Calculated properties

Compound & System & Theory & Remark & Upper bound on log10(k∞/s⁻¹) at 200 °C & Upper bound on log10(k∞/s⁻¹) at 300 °C & Upper bound on log10(k∞/s⁻¹) at 400 °C \\
\hline
gas-phase reaction GaCl3(NCMe) → GaCl3 + MeCN & NCMe: acetonitrile & a collision-limit estimate on PBE0-D3(BJ) & not checked against measurements & 7.8 & 9.5 & 10.6 \\